DFT results

When a Ga atom (neighbours O at 1.83, 1.83, 1.84 and 1.85 Å; nearest metal Ga at 3.03 Å; 2.19 Å from the defect) at an O vacancy (charge +2; the missing O was bonded to 3 Ga; nearest metals Ga at 2.0 Å, Ga at 2.2 Å, Ga at 2.2 Å, Ga at 3.1 Å and Ga at 3.6 Å) in amorphous Ga-Zn-O with Ga:Zn = 5:1 is calculated with HSE06 ΔSCF on r2SCAN geometries (remark: not checked against measurements; a learned potential made the glass; without the cell's charged background, about 0.2 eV higher per unit of positive charge), the core-electron binding energy shift ΔCEBE of Ga 2p from the Ga mean in the defect-free film is 0.59 eV. We ran LAK ΔSCF on r2SCAN geometries on a random atom in amorphous multicomponent oxide with In, Ga and Zn cations in a mole ratio of 1:1:4 (in the absence of defects) (remark: not checked against measurements; a learned potential made the glass) and found that its Ga 2p core-level shift (CLS) averaged over 12 sites and referenced to the mean Ga binding energy in the defect-free film is 0.00 eV, its shift in Ga 2p core-electron binding energy (ΔCEBE) from the Ga average of the film without defects, minimum of 12 sites is -0.41 eV, its Ga 2p core-level shift (CLS) from the mean Ga 2p BE of the defect-free film, maximum across 12 sites is 0.47 eV, its intersite spread in the chemical shift of the Ga 2p photoelectron binding energy (1σ, 12 sites) is 0.26 eV, its In 3d core-level shift (CLS) averaged over 12 sites and referenced to the mean In binding energy in the defect-free film is -0.05 eV and its shift in In 3d core-electron binding energy (ΔCEBE) from the In average of the film without defects, minimum of 12 sites is -0.34 eV. When a Ga atom (with a share of the trapped electrons; neighbours O at 1.85, 1.90 and 1.92 Å; nearest metal Zn at 2.57 Å; 1.43 Å from the defect) at an O vacancy (charge 0; the missing O was bonded to 1 Ga and 3 Zn; nearest metals Ga at 1.4 Å, Zn at 1.7 Å, Zn at 1.7 Å, Zn at 2.3 Å and Zn at 3.3 Å) in amorphous multicomponent oxide with In, Ga and Zn cations in a mole ratio of 1:1:2 is calculated with HSE06 ΔSCF on r2SCAN geometries (remark: not checked against measurements; a learned potential made the glass), the core-electron binding energy shift ΔCEBE of Ga 2p from the Ga mean in the defect-free film is -0.40 eV. When a Ga atom (with a share of the trapped electrons; neighbours O at 1.87, 1.89 and 1.90 Å; nearest metal Ga at 2.63 Å; 1.45 Å from the defect) at an O vacancy (charge 0; the missing O was bonded to 3 Ga; nearest metals Ga at 1.4 Å, Ga at 1.6 Å, Ga at 2.0 Å, Zn at 3.4 Å and Ga at 3.5 Å) in amorphous Ga-Zn-O with Ga:Zn = 2:1 is calculated with LAK ΔSCF on r2SCAN geometries (remark: not checked against measurements; a learned potential made the glass), the core-electron binding energy shift ΔCEBE of Ga 2p from the Ga mean in the defect-free film is -0.45 eV. When a Ga atom (neighbours O at 1.85, 1.87, 2.11 and 2.16 Å; H at 1.60 Å; nearest metal Ga at 3.30 Å; 1.6 Å from the defect) at an O vacancy holding one H (charge +1; as H on metal; the missing O was bonded to 2 In and 2 Ga; nearest metals Ga at 1.9 Å, Ga at 2.4 Å, In at 2.4 Å, In at 2.8 Å and In at 3.4 Å) in amorphous multicomponent oxide with In, Ga and Zn cations in a mole ratio of 2:3:1 is calculated with r2SCAN ΔSCF (remark: not checked against measurements; a learned potential made the glass; without the cell's charged background, about 0.2 eV higher per unit of positive charge), the core-electron binding energy shift ΔCEBE of Ga 2p from the Ga mean in the defect-free film is 0.18 eV. When Ga on As's site next to Ga on As's site in zinc-blende GaAs (space group F-43m) (charge -2, atom: Ga with 4 Ga at 2.37 to 2.50 Å, part of the defect) is calculated with HSE06 ΔSCF on r2SCAN geometries (remark: such values missed their lab check, which had only other elements; one k-point can split like atoms by about 0.3 eV; less sure, as charge may have moved towards the hole), the ΔE_B(Ga 2p) relative to the perfect crystal is -1.65 eV. When a Ga atom (with a share of the trapped electrons; neighbours O at 1.87, 1.92 and 1.95 Å; nearest metal Ga at 2.49 Å; 3.81 Å from the defect) at interstitial H (charge -1; as a hydroxyl; nearest metals Ga at 2.4 Å, In at 2.6 Å, Ga at 2.7 Å, Ga at 2.8 Å and Ga at 3.1 Å) in amorphous In-Ga-O with In:Ga = 1:2 is calculated with r2SCAN ΔSCF (remark: not checked against measurements; a learned potential made the glass; metals trap two of the electrons, and in HSE06 such forms are almost never as stable as charge +1; includes a lasting rearrangement of the glass; without the cell's charged background, about 0.2 eV higher per unit of positive charge), the core-electron binding energy shift ΔCEBE of Ga 2p from the Ga mean in the defect-free film is -0.46 eV. When a Ga atom (neighbours O at 1.85, 1.89, 1.92, 2.03 and 2.30 Å; nearest metal Ga at 2.92 Å) in amorphous multicomponent oxide with In, Ga and Zn cations in a mole ratio of 1:2:1 (quenched structure 8, no defects) is calculated with r2SCAN ΔSCF (remark: not checked against measurements; a learned potential made the glass), the core-electron binding energy shift ΔCEBE of Ga 2p from the Ga mean in the defect-free film is 0.27 eV. When a Ga atom (with a share of the trapped electrons; neighbours O at 1.94, 1.95, 1.97 and 2.19 Å; nearest metal In at 2.81 Å; 1.69 Å from the defect) at an O vacancy with one H 2.6 Å away (charge -1; as H on metal; the missing O was bonded to 3 In and 1 Zn; the metals nearest to the vacant site are Ga at 1.7 Å, In at 1.7 Å, In at 2.5 Å, In at 2.9 Å and Zn at 3.2 Å) in amorphous multicomponent oxide with In, Ga and Zn cations in a mole ratio of 4:1:1 is calculated with HSE06 ΔSCF on r2SCAN geometries (remark: not checked against measurements; a learned potential made the glass; metals trap two of the electrons, and in HSE06 such forms are almost never as stable as charge +1; without the cell's charged background, about 0.2 eV higher per unit of positive charge), the core-electron binding energy shift ΔCEBE of Ga 2p from the Ga mean in the defect-free film is -0.44 eV. When a Ga atom (neighbours O at 1.82, 1.87, 1.95, 2.02 and 2.13 Å; nearest metal In at 3.03 Å) in amorphous In-Ga-O with In:Ga = 2:1 (quenched structure 8, no defects) is calculated with r2SCAN ΔSCF (remark: not checked against measurements; a learned potential made the glass), the core-electron binding energy shift ΔCEBE of Ga 2p from the Ga mean in the defect-free film is -0.15 eV. We ran PBEsol ΔSCF on HSE06 geometries on a Ga atom (bonded to 3 O at 1.86 to 1.92 Å and 1 N at 1.87 Å; bonded to the added N; 0.6 Å into the amorphous InGaZn4O7 from the interface) at an O vacancy with added N (charge -1; 0.9 Å into the amorphous InGaZn4O7 from the interface) in a stack of a-HfO2 on a-InGaZn4O7 (remark: atoms' shifts narrowly missed their lab check; one small model of the interface) and found that its Ga 2p binding energy shift relative to the average inside the defect-free amorphous InGaZn4O7 is -0.59 eV, its Ga 2p ΔBE (initial-state part, ref. mean BE inside a-InGaZn4O7 without the defect) is -0.39 eV and its Ga 2p CLS, screening part (ref. mean line inside defect-free a-InGaZn4O7) is -0.20 eV. We ran r2SCAN ΔSCF on a Ga atom (with a share of the trapped electrons; neighbours O at 1.93, 1.94 and 2.18 Å; nearest metal Ga at 2.45 Å; 2.33 Å from the defect) at an O vacancy (charge 0; the missing O was bonded to 3 Ga; nearest metals Ga at 2.1 Å, Ga at 2.1 Å, Ga at 2.3 Å, Ga at 3.0 Å and Ga at 3.2 Å) in non-crystalline Ga2O3 (remark: not checked against measurements; a learned potential made the glass) and found that its core-electron binding energy shift ΔCEBE of Ga 2p from the Ga mean in the defect-free film is 0.01 eV. We ran PBEsol ΔSCF on r2SCAN geometries on Cd on Ga's site next to O on P's site in zinc-blende GaP (space group F-43m) (charge -2, atom: Ga with 3 P at 2.42 to 2.53 Å, 1 Cd at 2.79 Å and 1 O at 2.90 Å, 2.8 Å from the defect) (remark: such values missed their lab check, which had only other elements; one k-point can split like atoms by about 0.3 eV) and found that its ΔE_B(Ga 2p) relative to the perfect crystal is -1.35 eV. We ran HSE06 ΔSCF on r2SCAN geometries on the metal atom (of those within 4 Å) whose 1s level changes most at an O vacancy (charge +2) in amorphous In-Ga-O with In:Ga = 3:1 (remark: not checked against measurements; a learned potential made the glass; without the cell's charged background, about 0.2 eV higher per unit of positive charge; some sites aren't minima in HSE06; some sites include a lasting rearrangement of the glass) and found that its Ga 2p BE shift vs. the defect-free film's Ga mean (average of 8 Ga sites) is 0.15 eV, its minimum Ga 2p core-level binding-energy shift over 8 Ga sites (relative to the Ga mean in the defect-free film) is -0.64 eV, its maximum ΔE_B(Ga 2p) over 8 Ga-occupied sites, referenced to the mean for Ga in the defect-free film is 0.58 eV, its Ga 2p BE shift vs. the defect-free film's Ga mean (average of the 5 sites with 4 O as bonded neighbors) is 0.17 eV, its Ga 2p BE shift vs. the defect-free film's Ga mean (average of the 3 sites with 5 O as bonded neighbors) is 0.12 eV and its In 3d BE shift vs. the defect-free film's In mean (average of 27 In sites) is 0.41 eV. When a Ga atom (neighbours O at 1.81, 1.81 and 1.84 Å; H at 1.57 Å; nearest metal Ga at 3.01 Å; 1.57 Å from the defect) at interstitial H (charge -1; as H on metal; nearest metals Ga at 1.6 Å, Ga at 1.8 Å, Zn at 2.8 Å, Ga at 3.1 Å and In at 3.2 Å) in amorphous multicomponent oxide with In, Ga and Zn cations in a mole ratio of 1:4:1 is calculated with LAK ΔSCF on r2SCAN geometries (remark: not checked against measurements; a learned potential made the glass; usually not the lowest form at this charge; without the cell's charged background, about 0.2 eV higher per unit of positive charge), the core-electron binding energy shift ΔCEBE of Ga 2p from the Ga mean in the defect-free film is -0.39 eV. We ran HSE06 ΔSCF on a Ga atom (bonded to 1 O at 1.79 Å and 3 N at 1.92 to 1.95 Å; 1.9 Å from the defect's centre; 0.8 Å into the GaN from the interface) at an N dangling bond (backed by three Ga) (charge 0; spin moment 1 μB; 1.0 Å into the GaN from the interface) in a stack of SiO2 on GaN(1-100) (remark: atoms' shifts narrowly missed their lab check; one small model of the interface; the mean of any spin-split line) and found that its Ga 2p core-level shift relative to the mean binding energy inside defect-free GaN is 0.02 eV.